r2SCAN+rVV10 gives tetragonal MgF2(101) grown on orthorhombic PtF4(100), coincidence cell 2 a work of separation of 1.55 J/m², a shortest distance across of 1.99 Å and an interface dipole of -3.22 eV.
r2SCAN+rVV10 gives Fm-3m Mg2Sn(110) on Aea2 Si2CN4(100), fit 2 a work of separation of 1.22 J/m², a shortest distance across of 1.99 Å and an interface dipole of -0.733 eV.